Calculated properties

Calculations on Hf2PtNiGe2 [P-4m2, No. 115] with GGA-PBE yield a unit cell dimension a of 4.252 Å and a c of 6.094 Å.
Calculations on α-cristobalite SiO2(001) surface [P43212, No. 96] (5.3 Å film) with GGA-PBE yield an ionization energy of 7.58 eV. When SiO2 (amorphous) is measured, the ionisation energy is 9.4 eV.
With r²SCAN, we obtain for Hg at the Al position in LaYAl2O6 [Imm2, No. 44] (1 in 8) a total magnetic moment per cell of 1 μ_B and a largest on-site spin moment of 0.225 μ_B.
Calculations on WC-type TaC(11-20) surface [P-6m2, No. 187] (7.6 Å film) with GGA-PBE yield an average nearest-neighbor distance of 2.154 Å, a geometric slab thickness excluding atomic radii of 5.851 Å and a minimum nearest-neighbour distance of 2.049 Å.
Calculations on GeSi2N4 [Pm, No. 6] with r2SCAN+D3(BJ)-ATM yield a mean electronic dielectric constant ε∞ of 4.259.
With r²SCAN, we obtain for Mo(001) surface (6.3 Å film) a surface energy per unit area of 3.44 J/m². Experiment gives Mo (Im-3m) a mean surface energy of 1.96 J/m² (solid-vapor, at the melting point).
Calculations on HfZr5N8 [R-3m, No. 166] with HSE06@PBE yield a computed band gap of 1.79 eV.
Calculations on the (010) surface of Ta2W3Mo [Cmm2] (4.5 Å film) with PET-OMat-S (machine-learned potential) yield a surface energy per unit area of 2.74 J/m².
Calculations on Nb2N3(10-10) surface [P-3m1, No. 164] (10.4 Å film) with LDA (remark: doubtful: it includes the strain energy of another functional's geometry) yield a surface energy per unit area of 2.58 J/m².
Calculations on GeSiO4(010) surface [P21212, No. 18] (9.4 Å film) with HSE yield an ionization energy of 8.73 eV.
With r2SCAN+SOC, we obtain for ThRh2Si2(100) surface [I4/mmm, No. 139] (6.1 Å film) (remark: doubtful: it includes the strain energy of another functional's geometry) a surface energy per unit area of 2.00 J/m².
With GGA-PBE, we obtain for an ultrathin sheet of AlIn5TeSe3S2 (remark: doubtful) a conduction band minimum below the vacuum level of 4.21 eV.